compound & space group & case & functional & result \\
\hline
Sn2Si4CGe5 & P1 & +1.5% shear strain between [001] and [010] & DFT-r2SCAN & mean nearest-neighbour distance 2.271 Å; minimum first-shell coordination distance d_min of Sn 2.360 Å; longest Sn–X distance (X = first-shell neighbor) 2.570 Å \\
cubic HfB & Fm-3m & on the lattice of HfC & DFT-PBE & mean nearest-neighbour distance 2.329 Å; mean bond length between the B site and its 6 nearest neighbours 2.329 Å \\
orthorhombic InS & Pnnm & +3% shear strain between [100] and [001] & DFT-r2SCAN & mean nearest-neighbour distance 2.525 Å; minimum first-shell coordination distance d_min of In 2.525 Å; longest In–X distance (X = first-shell neighbor) 2.800 Å \\
monoclinic CdZn3Te4 & Cm & -2.25% biaxial strain in the (001) plane, other dimensions held & DFT-PBEsol & mean nearest-neighbour distance 2.606 Å; minimum first-shell coordination distance d_min of Cd 2.740 Å; longest Cd–X distance (X = first-shell neighbor) 2.752 Å \\
GaAl2As3 & P3m1 & on the lattice of GaAl2P3 & DFT-PBEsol & mean nearest-neighbour distance 2.363 Å; mean bond length between the As site and its 4 nearest neighbours 2.364 Å \\
Ga2PSb & R3m & on the lattice of In2PSb & DFT-PBE & mean nearest-neighbour distance 2.625 Å; mean bond length between the Ga site and its 4 nearest neighbours 2.731 Å \\
orthorhombic MoO3 & Cmcm & -2.4% biaxial strain in the (010) plane, other dimensions held & rev-vdW-DF2 & mean nearest-neighbour distance 1.787 Å; minimum first-shell coordination distance d_min of Mo 1.680 Å; longest Mo–X distance (X = first-shell neighbor) 1.680 Å \\
rhombohedral Al5PAs4 & R3m & +3% biaxial strain in the (0001) plane, other dimensions held & DFT-PBE & mean nearest-neighbour distance 2.485 Å; minimum first-shell coordination distance d_min of P 2.407 Å; longest P–X distance (X = first-shell neighbor) 2.497 Å \\
orthorhombic GeSiO4 & Cmmm & +3% uniaxial strain along [010], other dimensions held & DFT-PBE & mean nearest-neighbour distance 1.831 Å; minimum first-shell coordination distance d_min of Si 1.821 Å; longest Si–X distance (X = first-shell neighbor) 1.829 Å \\
trigonal GaAlP2 & P3m1 & +2% uniaxial strain along [1-100], other dimensions held & DFT-PBEsol & mean nearest-neighbour distance 2.376 Å; minimum first-shell coordination distance d_min of Ga 2.377 Å; longest Ga–X distance (X = first-shell neighbor) 2.390 Å \\
orthorhombic CoPd & Cmmm & +2% uniaxial strain along [001], other dimensions held & DFT-PBEsol & mean nearest-neighbour distance 2.535 Å; minimum first-shell coordination distance d_min of Co 2.504 Å; longest Co–X distance (X = first-shell neighbor) 2.636 Å \\
hexagonal GeCdSeTe & P-6m2 & on the lattice of GeZnSeTe & rev-vdW-DF2 & mean nearest-neighbour distance 2.719 Å; mean bond length between the Cd site and its 3 nearest neighbours 2.768 Å \\
orthorhombic InSbPAs & Pmm2 & on the lattice of InGaPAs & DFT-PBE & mean nearest-neighbour distance 2.488 Å; mean bond length between the Sb site and its 4 nearest neighbours 2.573 Å \\
monoclinic Cd2AsPTe6 & Cm & +1.5% uniaxial strain along [010], other dimensions held & PBE+D3(BJ) & mean nearest-neighbour distance 2.597 Å; minimum first-shell coordination distance d_min of Te 2.454 Å; longest Te–X distance (X = first-shell neighbor) 2.584 Å \\
awaruite (Ni3Fe) & - & +2.4% biaxial strain in the (001) plane, other dimensions held & DFT-PBEsol & mean nearest-neighbour distance 2.495 Å; minimum first-shell coordination distance d_min of Fe 2.495 Å; longest Fe–X distance (X = first-shell neighbor) 2.525 Å \\
orthorhombic PdPt2Se3 & Cmc2_1 & on the lattice of PdPt2Te3 & DFT-PBE & mean nearest-neighbour distance 2.532 Å; mean bond length between the Se site and its 6 nearest neighbours 2.868 Å \\
orthorhombic PdNiSi2 & Pmc2_1 & +3% biaxial strain in the (100) plane, other dimensions held & DFT-PBEsol & mean nearest-neighbour distance 2.364 Å; minimum first-shell coordination distance d_min of Ni 2.338 Å; longest Ni–X distance (X = first-shell neighbor) 2.483 Å \\
rhombohedral In4AlAs5 & R3m & +1.5% shear strain between [0001] and [1-100] & DFT-r2SCAN & mean nearest-neighbour distance 2.581 Å; minimum first-shell coordination distance d_min of As 2.451 Å; longest As–X distance (X = first-shell neighbor) 2.657 Å \\
tetragonal BaAl2HfO6 & P4/mmm & on the lattice of SrAl2HfO6 & DFT-r2SCAN & mean nearest-neighbour distance 1.966 Å; mean bond length between the Ba site and its 12 nearest neighbours 2.736 Å \\
tetragonal Al2PAs & P-4m2 & on the lattice of Ga2PAs & DFT (LDA) & mean nearest-neighbour distance 2.366 Å; mean bond length between the Al site and its 4 nearest neighbours 2.379 Å \\
orthorhombic SnTi2O6 & C222 & on the lattice of GeTi2O6 & DFT-PBE & mean nearest-neighbour distance 1.801 Å; mean bond length between the Sn site and its 4 nearest neighbours 1.923 Å \\
FeI2 & - & 2D sheet, +1.2% biaxial strain in its plane & DFT-PBE & mean nearest-neighbour distance 2.843 Å; thickness excluding van der Waals radii 3.189 Å; minimum first-shell coordination distance d_min of I 2.843 Å; longest I–X distance (X = first-shell neighbor) 2.843 Å \\
monoclinic As2Se3 & C2/m & on the lattice of As2Te3 & r2SCAN+D3(BJ) & mean nearest-neighbour distance 2.480 Å; mean first-shell distance at the Se site 2.826 Å \\
Mn2CoNi & P2/m & +2.4% biaxial strain in the (001) plane, other dimensions held & DFT-PBEsol & mean nearest-neighbour distance 2.462 Å; minimum first-shell coordination distance d_min of Co 2.462 Å; longest Co–X distance (X = first-shell neighbor) 2.481 Å \\